Calculated properties

According to r2SCAN, Cu4Pt2La3 (C2/m) has a density of states within about 0.2 eV of the Fermi level of 0.630 states/eV per atom.
At the HSE06 level, the (101) Ni5Pt4Mn surface (P4/m) (film thickness 9.2 Å) shows a density of states within about 0.2 eV of the Fermi level of 0.265 states/eV per atom and a spin polarisation near the Fermi level of -17.58 %.
According to HSE06, the (110) Zn2Ni3W surface (P4/mmm) (film thickness 11.3 Å) has a density of states within about 0.2 eV of the Fermi level of 0.351 states/eV per atom.
At the LDA level, ScPt2Zn (I-4m2) shows a density of states within about 0.2 eV of the Fermi level of 0.344 states/eV per atom and a mean Fermi velocity of 5.659 10⁵ m/s.
According to r2SCAN, BaIrRhB2 (I-4m2) has a density of states within about 0.2 eV of the Fermi level of 0.224 states/eV per atom.
According to N12, WSb2S (C2/m) has a density of states within about 0.2 eV of the Fermi level of 0.168 states/eV per atom.
According to PBEsol, TaSe4 (P4/mcc) has a density of states within about 0.2 eV of the Fermi level of 0.253 states/eV per atom.
At the HSE12s level, the (100) surface of TiNbSi4 (C2/m) (13.6 Å film) shows a density of states within about 0.2 eV of the Fermi level of 0.454 states/eV per atom.
At the HSEsol level, the (11-20) IrV2C surface (R3m) (film thickness 8.5 Å) shows a density of states within about 0.2 eV of the Fermi level of 0.536 states/eV per atom.
At the rVV10 level, a free-standing 2D crystal of Sn3TaS6Se2 (Pm) (2-layer stack) shows a density of states within about 0.2 eV of the Fermi level of 0.159 states/eV per atom.
According to rVV10, a free-standing 2D crystal of Mo3WTaS10 (Cm) (2-layer stack) has a density of states within about 0.2 eV of the Fermi level of 0.276 states/eV per atom.
At the r²SCAN+rVV10 level, the (10-10) Al3CuNb2 surface (P6_3/mmc) (film thickness 8.8 Å) shows a density of states within about 0.2 eV of the Fermi level of 0.564 states/eV per atom.
At the r2SCAN level, Pt3S2Se2Te2 (C2/m) shows a density of states within about 0.2 eV of the Fermi level of 0.207 states/eV per atom.
At the LDA level, the (100) surface of VMo (Pmmn) (9.2 Å film) shows a density of states within about 0.2 eV of the Fermi level of 1.064 states/eV per atom.
At the optB88-vdW level, the (10-10) Y3Sb2S surface (P-3m1) (film thickness 14.4 Å) (remark: doubtful) shows a density of states within about 0.2 eV of the Fermi level of 0.425 states/eV per atom.
According to PBEsol, the (010) Bi3SeS3 surface (P2_1/m) (film thickness 3.8 Å) (remark: doubtful) has a density of states within about 0.2 eV of the Fermi level of 0.312 states/eV per atom.
According to optB88-vdW, the (110) Bi2In3Sr2 surface (C2/m) (film thickness 14.2 Å) has a density of states within about 0.2 eV of the Fermi level of 0.383 states/eV per atom.
According to optPBE-vdW, the (110) AlCuRhHf surface (F-43m) (film thickness 6.6 Å) has a density of states within about 0.2 eV of the Fermi level of 0.586 states/eV per atom.
At the PBEsol+SOC level, the (100) Co5Cr surface (C2/m) (film thickness 3.7 Å) (remark: doubtful) shows a density of states within about 0.2 eV of the Fermi level of 1.786 states/eV per atom, a largest spin moment on one atom of 1.549 μB and a largest orbital moment on one atom, in size of 0.085 μB.
At the LDA level, the (110) USeTe surface (Pnma) (film thickness 7.3 Å) shows a density of states within about 0.2 eV of the Fermi level of 3.164 states/eV per atom, a spin polarisation near the Fermi level of 99.98 % and a largest spin moment on one atom of 2.074 μB.
At the r²SCAN+rVV10 level, a sheet of SbVS4 (C2/m) (2 layers) shows a density of states within about 0.2 eV of the Fermi level of 0.313 states/eV per atom, a spin polarisation near the Fermi level of 78.44 % and a largest spin moment on one atom of 1.597 μB.
According to mBEEF, the (010) PtSeTe surface (C2/m) (film thickness 6.0 Å) has a density of states within about 0.2 eV of the Fermi level of 0.564 states/eV per atom.
At the vdW-DF2 level, the (101) AlGa4Ni5 surface (P4/mmm) (film thickness 8.5 Å) shows a density of states within about 0.2 eV of the Fermi level of 0.578 states/eV per atom.
According to r2SCAN, the (11-20) CoRuTa2Si2 surface (R-3m) (film thickness 7.8 Å) has a density of states within about 0.2 eV of the Fermi level of 0.737 states/eV per atom.